Calculated properties

Q: What does r2SCAN+U give for alluaudite-like NaCo3(HPO4)2(PO4)?
A: The O 2p PDOS per atom integrated over occupied states is 5.1 and the centroid of the occupied O 2p PDOS (E$_{VBM}$ = 0) is -3.79 eV.

Task: estimate the r2SCAN+U+rVV10 result for NaTlMnCl5 (space group C2/c).
Answer: enthalpy of formation -1.35 eV per atom